{"formula": "NaLiRuCl6", "sg": "P-31c", "xc": "r²SCAN shifted to the HSE06 gap", "computed onset above band gap [eV]": 0.05, "onset of direct absorption at 10 per μm [eV]": 1.85, "direct absorption at 589 nm [per μm]": 0.060, "efficiency of an ideal solar cell 0.5 μm thick by direct absorption [%]": 17.1}
{"formula": "Ge2SiAs3", "sg": "C2/m", "xc": "r²SCAN+rVV10", "volume [Å³/atom]": 23.4}
{"formula": "BeIn2Se4", "sg": "I-4", "xc": "r²SCAN+rVV10", "energy above hull [meV/atom]": 1, "cohesive energy [eV/atom]": 3.60, "density [g/cm³]": 5.25}
{"formula": "La6BO6N3", "sg": "Cmcm", "xc": "r²SCAN shifted to the HSE06 gap", "computed onset above band gap [eV]": 1.11, "onset of direct absorption at 10 per μm [eV]": 4.24, "direct absorption at 589 nm [per μm]": 0.0068, "efficiency of an ideal solar cell 0.5 μm thick by direct absorption [%]": 2.6}
{"formula": "K2PaUTe4", "sg": "P2/m", "xc": "r²SCAN+rVV10", "states at the Fermi level per eV per atom of its element (Pa 6d)": 0.35, "states at the Fermi level per eV per atom of its element (Pa 5f)": 1.10, "states at the Fermi level per eV per atom of its element (U 6d)": 0.43, "states at the Fermi level per eV per atom of its element (U 5f)": 0.16, "states at the Fermi level per eV per atom of its element (Te 5s)": 0.003, "states at the Fermi level per eV per atom of its element (Te 5p)": 0.038}
{"formula": "AgTi2Te4", "sg": "P-1", "xc": "r²SCAN+rVV10", "volume [Å³/atom]": 25.9}
{"formula": "BaZrGe2O7", "sg": "C2", "xc": "r2SCAN", "distance to the next valence band [eV]": 0.06}
{"formula": "Co3Ir", "sg": "P63/mmc", "xc": "r2SCAN", "formation energy [eV/atom]": 0.02}